Simulation summary

* O at the asymmetric 52.2° grain boundary (3 -4 0)/(2 -11 10) (Σ75) in fcc Cu, most stable arrangement found, 8.34 solute atoms per nm²: r2SCAN meta-GGA (remark: not checked against measurements; a lower structure may exist) segregation energy from its most stable site in bulk Cu, mean per solute atom (negative if bound) -1.28 eV